First-principles data

When a surface W atom (bonded to 10 W, and to I of the adsorbate; level with the adsorbate-free surface's top heavy atom; one of 4 alike) beside intact adsorbed HfI4 on bare W(110) slab (coverage = 0.88/nm2) is calculated with PBEsol ΔSCF on r2SCAN+rVV10 geometries (remark: its lab check passed, but had no case like this; partly dissociated, with a bond stretched by over 18%), the W 4f7/2 BE (vs. EF, one-point calibration to experiment) is 31.20 eV and the binding energy offset of the tungsten 4f7/2 photoemission peak from the substrate's own peak is -0.19 eV.